## In3 O2 Sr7 in #10, Sn dopant on an In site (next to 2 In and 10 Sr), on 1 of 6 sublattice sites
r²SCAN results
DOS near EF (about ±0.4 eV): 0.307 states/eV per atom